Computed values

formula; system; functional; remark; ¹⁷O quadrupolar coupling constant C_Q [MHz]
amorphous InGaZnO4 (cooled at 3 K/ps); "O atom (bonded to 2 In and 1 Zn; 3.14 Å from the defect) at an O vacancy holding one H (charge +1; as H on metal; the missing O was bonded to 3 Ga; nearest metals Ga at 1.6 Å, Ga at 2.1 Å, Ga at 2.7 Å, Ga at 2.8 Å and In at 3.3 Å)"; HSE06 on r2SCAN geometries; "such values missed their lab check; a learned potential made the glass; includes a lasting rearrangement of the glass"; 4.84